{"compound": "MoO₂Cl₂", "space_group": "Pmc2₁, No. 26", "method": "HISS+SOC", "theoretical energy gap [eV]": 3.64}
{"compound": "GaB₄As₃PSb", "space_group": "P1, No. 1", "method": "optPBE-vdW", "remark": "doubtful: it includes the strain energy of another functional's geometry", "formation energy [eV per atom]": 0.03}
{"compound": "TiZnGa", "space_group": "P6̄m2, No. 187", "system": "neutral gallium on the zinc site, 36-site supercell, all Δμ = 0 relative to the elemental phases", "method": "hybrid DFT (HSE06)", "remark": "doubtful: it includes the strain energy of another functional's geometry", "ΔEf [eV]": -0.17}
{"compound": "AuCu₅Sn₄", "space_group": "P1, No. 1", "system": "neutral missing copper atom (next to 2 Au, 3 Cu and 5 Sn), 30-site supercell, all Δμ = 0 relative to the elemental phases", "method": "PET-OMAD-S (machine-learned potential)", "ΔEf [eV]": -0.59}